Simulation summary

| crystal | symmetry | method | remark | ΔH_mix relative to SiO2 (Fd-3m) and SnO2 (Fd-3m) [meV per atom] |
|---|---|---|---|---|
| SnSi3O8 | P-4m2 | HSE | doubtful: the cell and its end members may not have kept one structure | 32.51 |